Ca2RhAg [P4/mmm] / DFT (r2SCAN) / 4d orbital population per Rh atom (occupied states) 9.0 / occupied Rh 4d band center relative to the Fermi level -1.69 eV / 4d orbital population per Ag atom (occupied states) 9.9 / occupied Ag 4d band center relative to the Fermi level -5.08 eV
Na2SiP2 [Ibam, #72] / DFT (r2SCAN) / energy separation between the two highest valence bands 0.76 eV
KCaMnBr5 [C2/c] / r2SCAN+U+rVV10 / energy separation to the next valence band of the same spin 0.00 eV
NaMn(SCN)3·3H2O [P-3, #147] / r2SCAN+rVV10 / ab-plane effective electron mass 16 m_e / effective electron mass in the c direction 20 m_e
Pt7Co3 [C2/m, #12] / DFT (r2SCAN) / avg. Bader vol. (Co) 9.9 Å3 / avg. Bader vol. (Pt) 16.1 Å3
clinopyroxene cobalt metagermanate / r2SCAN+U / 3d orbital population per Co atom (occupied states) 7.2 / occupied Co 3d band center relative to the valence band maximum -2.56 eV / 4s orbital population per Ge atom (occupied states) 0.5 / occupied Ge 4s band center relative to the valence band maximum -8.55 eV / 4p orbital population per Ge atom (occupied states) 1.0 / occupied Ge 4p band center relative to the valence band maximum -5.48 eV
Hg2Nd [P6/mmm, #191] / DFT (r2SCAN) (remark: metallic, and in good metals electrons carry most of the heat) / bulk/shear modulus ratio 2.22 / longitudinal speed of sound 2.97 km/s / transverse sound velocity 1.58 km/s / vm 1.76 km/s / Debye temperature 179 K / minimum lattice thermal conductivity 0.40 W m-1 K-1
Nd2LaK3O6 [C2/m, #12] / DFT (r2SCAN) / conduction-band effective mass 0.76 m_e
Ra2CoNbO6 [I4/mmm] / r2SCAN+U / D_calc 8.30 g/cm^3 / spin-orbit-corrected formation energy per atom -2.654 eV atom⁻¹
CrTlCsO4 [P2_1/m, #11] / r2SCAN shifted to the HSE06 gap / n∞ 2.04 / optical dielectric constant 4.17 / real refractive index (589 nm) 2.13 / Δn (long-wavelength limit) 0.099 / birefringence Δn at 589 nm 0.133 / V-number 15
Mn2PuCeAs2O2 [P4mm, #99] / DFT (r2SCAN) / nearest-neighbour bond length d(Pu–O) 2.34 Å / nearest-neighbour bond length d(Ce–O) 2.36 Å / nearest-neighbour bond length d(Mn–As) 2.53 Å
C18H18O [P21] / r2SCAN+SOC / magnitude of the valence-band spin splitting 0.00 meV / spin-splitting energy ΔE (CB) 0.00 meV
CsSmSe2O6 [C2/c, #15] / DFT (r2SCAN) / nearest-neighbour bond length d(Se–O) 1.69 Å / nearest-neighbour bond length d(Sm–O) 2.40 Å / nearest-neighbour bond length d(Cs–O) 2.94 Å
YbCaAsBr [R3m, #160] / r2SCAN+rVV10 / ħω_p 0.79 eV / RMS Fermi velocity 1.59 ×10⁵ m/s / bulk resistivity × electron mean free path 221 ×10⁻¹⁶ Ω m² / smallest principal plasma frequency 0.73 eV / highest plasma frequency ωp in any direction 0.82 eV / electrical resistivity times electron mean free path (ρ·λ) for transport along the best axis 201 ×10⁻¹⁶ Ω m²
Ga3AgCa [Cmcm, #63] / DFT (r2SCAN) / 4d orbital population per Ag atom (occupied states) 9.7 / occupied Ag 4d band center relative to the Fermi level -5.55 eV / 4s orbital population per Ga atom (occupied states) 1.2 / occupied Ga 4s band center relative to the Fermi level -6.32 eV / 4p orbital population per Ga atom (occupied states) 2.4 / occupied Ga 4p band center relative to the Fermi level -3.23 eV
Rb2CrAs2 [Ibam] / r2SCAN+rVV10 / 4p orbital population per As atom (occupied states) 4.1 / occupied As 4p band center relative to the Fermi level -2.28 eV